DFT (PBEsol) run on (101) surface of α-cristobalite SiO2 with 4.9 Q³ silanols/nm², band of the torsion of OH bonded to Si (one mode per cell) at the reacting site after the step Mg-O-H* + Hf(NMe2)4 → Mg-O-Hf(NMe2)3* + HNMe2 (earlier: MgCp2 binds at O-H and loses Cp as CpH, then H2O replaces the grafted group's Cp with OH, releasing CpH), simulation cell of 1.6 nm² (remark: not checked against measurements; the product may have lower forms; rough, from few k-points) finished: integrated IR absorption intensity per cell, summed over both in-plane polarisations = 120 km/mol
r2SCAN meta-GGA run on amorphous 1:3:2 indium-gallium-zinc oxide, 10 O atoms (those within 4 Å of the defect) at an O vacancy (charge 0; the missing O was bonded to 2 In and 2 Zn; nearest metals Zn at 1.4 Å, In at 1.8 Å, Zn at 2.3 Å, In at 3.1 Å and Zn at 3.2 Å) (remark: not checked against measurements; a learned potential made the glass) finished: mean initial-state ΔEB(O 1s) relative to the same atoms with no defect = 0.07 eV